First-principles data

According to LAK on r2SCAN geometries, an O atom (bonded to 1 Ga and 3 Zn; 3.32 Å from the defect) at an O vacancy holding one H (charge +1; as H on metal; the missing O was bonded to 3 In and 1 Zn; nearest metals In at 2.1 Å, In at 2.3 Å, In at 2.4 Å, Zn at 2.4 Å and Zn at 3.0 Å) in amorphous form of InGaZnO4 (remark: such values missed their lab check; a learned potential made the glass) has a quadrupole coupling C_Q of ¹⁷O of -2.22 MHz.